{"formula": "Pd3Ta", "sg": "P63/mmc, no. 194", "xc": "HSE06", "computed band gap [eV]": 0.00}